Computed values

We ran G0W0 with spin-orbit coupling on triclinic Ga$_3$In$_{28}$ScO$_{48}$ [P$\bar{1}$] and found that its theoretical bandgap energy is 3.06 eV.